Calculated properties

anion dissociation (C6F6⁻ → C6F5⁻ + F, gas phase), parent molecule: hexafluorobenzene by ωB97M-V//ωB97X-D3(BJ) (remark: not checked against measurements) -> dissociation energy at 0 K 2.51 eV
methyl-modified amorphous SiO2 (SiOCH surrogate, 2.8 Si-CH3 and 1.4 OH groups/nm²) with O-H* converted to O-MoO2Br* by MoO2Br2 through HBr elimination, reaction MoO2Br* + H2 → MoHOBr(OH)*, lateral cell area 1.45 nm², under 10 Pa of gas by transition-state theory on ωB97M-V//r2SCAN+rVV10 (remark: not checked against measurements; one patch of a glass that a learned potential made; the slab may have a lower form; with estimated vibrations) -> log10 of the rate constant of the reaction from the adsorbed state in s⁻¹ (250 °C) -6.4
Mn-decorated Σ5(001) twist GB in fcc-Rh, 1.38 solutes per nm² of boundary by GGA-PBEsol (remark: the same calculation in r2SCAN missed its lab check; the functionals disagree on the sign) -> segregation energy from its most stable site in bulk Rh (negative if bound) (most stable site) 0.04 eV
molecular O2 trapped interstitially in an amorphous In/Ga/Zn oxide, In:Ga:Zn = 2:1:3, at a site beside a void where it rests at charge 0 as a triplet O2 molecule, with O bonded to Zn at 2.39 Å, and O bonded to Zn at 2.20 Å, Zn at 2.35 Å, Fermi level at the conduction band minimum, against O2 gas by HSE06 (relaxed in HSE06) (remark: a learned potential made the glass; not checked against measurements, and a related check on crystals missed; without dispersion; one site in one model) -> formation energy (charge 0) 1.51 eV, formation energy (charge -2) 0.09 eV
orthorhombic Hf0.5Zr0.5O2 slab between the (111) surfaces of two TiN electrodes, Hf atom (bonded to 5 O at 2.03 to 2.24 Å; 2.9 Å into the orthorhombic Hf0.5Zr0.5O2 from the electrode's outer plane that the polarization points away from) in a stack by r²SCAN (remark: one small model of the interface; the stack's own moments are left out) -> Bader charge of Hf (ground state) 2.26 e, gain of electrons on the atom with a core hole (in the bands within about 1 eV of the Fermi level) 0.56
interstitial H in amorphous In-Ga-Zn oxide (In:Ga:Zn = 1:1:2), 162-atom sample no. 4 by HSE06 (relaxed in HSE06) + transition-state theory with r2SCAN prefactors (remark: a learned potential made the glass; the activation energy is too high, to judge by measurements) -> log10 of the defect's diffusivity in cm²/s (charge +1, at 100 °C) -21.9, log10 of the defect's diffusivity in cm²/s (charge +1, at 200 °C) -17.5, log10 of the defect's diffusivity in cm²/s (charge +1, at 300 °C) -14.7, log10 of the defect's diffusivity in cm²/s (charge +1, at 400 °C) -12.7
reaction Ti(N(CH3)2)4* + H* → Ti(N(CH3)2)3* + HN(CH3)2* on Si-terminated TiSi(210) (axes b < c < a) by harmonic transition-state theory on r2SCAN+rVV10//rev-vdW-DF2 (remark: the same calculation in rev-vdW-DF2 missed its lab check on barriers) -> log10 of the forward rate constant in s⁻¹ (200 °C, per site at unit coverages) 5.4, log10 of the forward rate constant in s⁻¹ (300 °C, per site at unit coverages) 6.8, log10 of the forward rate constant in s⁻¹ (400 °C, per site at unit coverages) 7.8, log10 of the backward rate constant in s⁻¹ (300 °C, per site at unit coverages) -3.2
freestanding (100)-oriented HfO2 thin film 6 cation layers thick, cut from the ferroelectric orthorhombic Pca2_1 phase, polar axis along c, clean surfaces by one-shot HSE06 on r2SCAN+rVV10 orbitals and geometries (remark: this method missed its lab check; the k-mesh can miss a band edge) -> ionisation energy (from the bulk band edge, mean of both faces) 8.79 eV
one Cl atom on free-standing graphene with a single C vacancy, where it lands by rev-vdW-DF2 on r2SCAN+rVV10 geometries -> net spin moment 0.00 μB
gaseous GeH2F2, name: difluorogermane by PBE0-D3(BJ)//ωB97X-D3(BJ) -> vertical ionization energy 12.62 eV
Ir(C2H4)Cp adsorbed on Si-terminated IrSi(011) (axes b < a < c) by rev-vdW-DF2 -> net Bader charge on the adsorbate 0.01 e, work function change on adsorption (one adsorbate per 1.57 nm²) -1.07 eV, highest harmonic wavenumber of the adsorbate 3156 cm-1
reaction Ru(cyclo[C(CH(CH3)2)CHCHC(CH2)CHCH])(tmm)* → Ru(tmm)* + cyclo[C(CH(CH3)2)CHCHC(CH2)CHCH]* on Ru(0001), tmm: trimethylenemethane by optB88-vdW//rev-vdW-DF2 (remark: this method puts whole depositions too far uphill) -> reaction energy (each species adsorbed separately) -0.29 eV